DFT results

FeB-type TiSi (space group Pnma), (001) surface, 7.4 Å film by r2SCAN => surface energy γ 2.58 J/m²
L-SbOF (space group Pnma, orthorhombic), neutral O vacancy, 24-atom host supercell by r2SCAN+D3(BJ) => mean outward displacement of first-shell atoms from the defect site -0.067 Å, largest displacement of a host atom 0.332 Å
Cd8Zn3HgS2Se10 (space group P1) by Stillinger-Weber (force field) => V/N 25.9 A^3/atom
Ru, (0001) surface slab, approximately 9 Å thick by LDA => electron work function 5.39 eV